Formula; Functional; d_min(adatom–Rh) at the lowest-energy adsorption site [angstrom]; Elevation above the unadsorbed surface's outermost atom at the energetically lowest site [angstrom]; Bader charge at the preferred adsorption site [e]; Adatom spin moment magnitude (Hirshfeld) at the preferred adsorption site [μB]; Energy cost of moving from the fcc to the hcp hollow [eV]
a single W adatom on Rh(111) under 1.5% of biaxial compression; DFT (PBEsol); 2.28; 1.72; 0.74; 0.00; -0.157